* SnSi2Ge3 (No. 119), (100) surface plane, 8.1 Å film, hydrogen-capped: GGA-PBEsol electron affinity 3.6 eV
* hcp Co, (0001) surface plane, 10.1 Å film: EAM (force field) surface energy 2.3 J/m2; vs measured: Co (β (HCP), P63/mmc): mean surface energy 2.1 J/m²
* MoSeS (No. 12), two-dimensional (2D) nanosheet, 1 layer: PBE+D3(BJ) electron affinity 3.9 eV
* SiGeAsP, two-dimensional (2D) nanosheet: RPBE (remark: doubtful: it includes the strain energy of another functional's geometry) energy of mixing from Ge2AsP and Si2AsP as such sheets 7.073 meV/atom
* CdZn4Te3Se2 (No. 8): GGA-PBE calculated band gap 0.3 eV
* CuIn2Te4 (No. 82), Zn incorporated on the In sublattice (site 1 of 2), 1 in 10: PBE+D3(BJ) (remark: doubtful) density of states within about 0.4 eV of the Fermi level 0.478 states/eV per atom
* HfSSe (No. 156), Bi incorporated on the Se sublattice, 11.1% Bi: PBE+D3(BJ) (remark: doubtful) net spin moment of the cell 0.091 μB, largest spin moment on one atom 0.023 μB
* CaC2-II (No. 15): r²SCAN calculated band gap 2.3 eV
* Ag4TiS4 (No. 121), (100) surface plane, 11.8 Å film: PET-MAD-S 1.6 (machine-learned potential) surface energy 0.5 J/m2
* Zn5S3SeTe (No. 44): PET-MAD-S 1.6+D3(BJ) (machine-learned potential) volume 21 Å³/atom
* thortveitite-type Cd2As2O7: r2SCAN+rVV10 calculated band gap 2.2 eV
* AuCu4 (No. 166), (10-11) surface plane, 6.9 Å film: MACE-MPA-0 (machine-learned potential) surface energy 1.1 J/m2; vs measured: Cu0.8Au0.2 (alloy): mean surface energy 1.16 J/m² (1123 K)